First-principles data

Si0.5Ge0.5(100)-(2×1) slab with every dimer atom bonded to a single F, etch step F2(g) → F (on a further Ge and a further Si) + F (on the site's own Si), with the surface's Ge-Si parted (the first reaction of F2 near the Si-Ge dimer bond of (*Ge)2(*GeF)SiF), near the site: one Ge atom starts bonded to F at 1.74, Si at 2.40, Si at 2.41, Si at 2.46 Å, 1.22 nm² cell | transition-state theory on HSE06-D3(BJ)//r2SCAN+rVV10 (remark: r2SCAN+rVV10 missed its lab check on barriers; another bond may react more easily; one random arrangement of the alloy; the saddle may be that of another motion) | log10 of the rate of crossing the barrier in s⁻¹ (from the gas at 1 Torr, per free site, 25 °C) 3.2 | log10 of the rate of crossing the barrier in s⁻¹ (from the gas at 1 Torr, per free site, 250 °C) 3.4 | log10 of the rate of crossing the barrier in s⁻¹ (from the gas at 1 Torr, per free site, 600 °C) 3.6
amorphous 1:4:1 indium-gallium-zinc oxide, Zn atom (neighbours O at 1.88, 1.93, 2.04 and 2.09 Å; nearest metal Ga at 2.93 Å; 2.67 Å from the defect) at an O vacancy (charge +2; the missing O was bonded to 2 Ga and 1 Zn; nearest metals Ga at 2.0 Å, Ga at 2.3 Å, Ga at 2.6 Å, Zn at 2.7 Å and In at 3.4 Å) | LAK on r2SCAN geometries (remark: such values missed their lab check; a learned potential made the glass; includes a lasting rearrangement of the glass) | quadrupole coupling C_Q of ⁶⁷Zn 27.4 MHz | field-gradient asymmetry η 0.80
gas-phase dissociation FeCpEt(CO)2 → FeEt(CO)2 + Cp | r2SCAN-D4//ωB97X-D3(BJ) (remark: not checked against measurements) | bond dissociation energy at 0 K 3.21 eV
Mo substituting for Al at the Σ3 (112)[1-10] symmetric tilt grain boundary in IrAl with the CsCl structure, Al substitutional site, 1.3 Å off the boundary plane, 1 solute/0.88 nm² | r²SCAN (remark: not checked against measurements) | segregation energy from a substitutional site in bulk IrAl (negative if bound) -0.65 eV
gaseous ScCl3(SMe2), name: trichloro(dimethyl sulfide)scandium | binary-encounter-Bethe (BEB) theory on G0W0 levels//ωB97X-D3(BJ) (remark: not checked against measurements) | total electron-impact ionization cross section at 100 eV 22.6 Å² | total electron-impact ionization cross section at 200 eV 17.5 Å² | total electron-impact ionization cross section at 500 eV 10.0 Å² | total electron-impact ionization cross section at 1000 eV 6.02 Å²
wurtzite GaN, Sc atom occupying a Ga lattice site complexed with a N-site vacancy (Sc_{Ga}–V_{N}), charge +2, spin 1/2, about Cs symmetry, nucleus: Ga with 4 N at 1.93 to 2.00 Å, 5.52 Å from the atom with the most spin, mean of 2 alike | HSE06 | quadrupole coupling eQVzz/h of ⁶⁹Ga 15.3 MHz | field-gradient asymmetry η 0.43 | net spin on the atom (in its Voronoi cell) 0.004 electrons | net s spin on the atom (in its PAW sphere) 0.002 electrons | net p spin on the atom (in its PAW sphere) 0.003 electrons | net d spin on the atom (in its PAW sphere) 0.001 electrons
diamond cubic Si, substitutional Bi complexed with substitutional Sb (Bi_{Si}–Sb_{Si}), net magnetization 0 μB (q = +2), 1 μB (q = +1) | HSE06 (remark: the pair isn't bound at some charges) | mass-weighted displacement ΔQ between the charge states (+2/+1) 1.12 amu^½ Å | largest displacement of an atom between the charge states (+2/+1) 0.08 Å
HfZrO4 (space group Pc, monoclinic), Ag atom occupying a Hf lattice site (Ag_{Hf}), net magnetization 1 μB (q = 0), 0 μB (q = -1) | HISS (remark: from an extrapolated curve; such barriers missed their lab check, and real ones can be far lower) | classical capture barrier from the configuration-coordinate curves (electron capture at charge 0) 1.89 eV